DFT results

At the WC level, orthorhombic Cs2 Ni3 Te4(110) [Fmmm] (d_slab = 11.4 Å) shows a work function of 2.71 eV.